Calculated properties

A 2D form of HgPbTe$_2$ (space group R3m, #160) (2 layers) was studied in r2SCAN+D3(BJ), where its directionally averaged hole effective mass (harmonic mean) equals 0.741 m_e.